Computed values

1. beta-InSe, substitutional Ru on the In site (RuIn), substituted fraction x = 1/16: DFT-PBEsol (remark: doubtful: the moment doesn't fit the electron count, so bands are partly filled on this k-mesh) computed energy gap between occupied and unoccupied states 0.000 eV
2. SnAt2, Al substituting for Sn in a sheet, 1 in 12: HISS computed widest DOS gap near the Fermi level E_F 1.133 eV, computed energy gap between occupied and unoccupied states 1.052 eV, total spin moment per cell 1 μB, highest spin moment of any atom 0.431 μB